Simulation summary

wurtzite AlN, Hf at the Al position adjacent to Hf at the Al position (Hf$_{\mathrm{Al}}$–Hf$_{\mathrm{Al}}$), charge -1, spin 1/2, about Cs symmetry, nucleus: Al with 4 N at 1.80 to 1.90 Å, 3.2 Å from the atom with the most spin, mean of 2 alike by hybrid DFT (HSE06) → ²⁷Al quadrupolar coupling constant 4.12 MHz, EFG asymmetry parameter η 0.66, local spin population from Voronoi analysis 0.004 electrons, s contribution to the site's PAW-sphere spin magnetisation 0.002 electrons, local p-channel spin population (PAW-sphere projection) 0.002 electrons
α-Al$_{2}$O$_{3}$, Hf at the Al position adjacent to Si at the Al position (Hf$_{\mathrm{Al}}$–Si$_{\mathrm{Al}}$), charge -1, spin 1/2, about C3 symmetry, nucleus: Al with 6 O at 1.85 to 1.98 Å, 4.69 Å from the atom with the most spin, mean of 3 alike by hybrid DFT (HSE06) (remark: this charge is never the stable one) → ²⁷Al quadrupolar coupling constant 2.31 MHz, EFG asymmetry parameter η 0.18, local spin population from Voronoi analysis 0.002 electrons, s contribution to the site's PAW-sphere spin magnetisation 0.001 electrons, local p-channel spin population (PAW-sphere projection) 0.001 electrons